initially bare amorphous HfO2, with O replaced by 2 Cl at 7.5 per nm², recoil ejection of HfCl3 from the surface, recoil group: whole HfCl3, direction: outward normal, Hf-Cl bonds to surface: 3, depth of group's Hf below highest atom: 1.39 Å, cell: 1.19 nm², temperature: 0 K; r²SCAN (remark: a learned potential made the glass); mean length of its Hf-Cl bonds to the surface (before the kick) 2.63 Å; mean Hf-Cl bond length within the group (before the kick) 2.33 Å; total Bader charge of the group (before the kick) 0.59 e; Bader charge of the kicked Hf (before the kick) 2.36 e; mean Bader charge of the Cl bonded to it (before the kick) -0.66 e